A Hf atom (in C8H20HfN2; bonded to 2 N, and to 4 O of the surface) of the adsorbed product of the step O-H* + O-Hf(NEt2)3* → (O)2Hf(NEt2)2* + HNEt2 (earlier: Hf(NEt2)4 binds at O-H and loses NEt2 as HNEt2) on hydroxylated monoclinic HfO2(-111), with 2.3 terminal OH and 2.3 bridging OH per nm² (coverage 0.76 per nm²) was studied in HSE06 ΔSCF on r2SCAN+rVV10 geometries (remark: its lab check passed, but had no case like this; the product may have lower forms; less sure for a transition metal in a compound), where its core-level Hf 4f7/2 binding-energy shift (relative to the substrate's own line) equals -1.00 eV.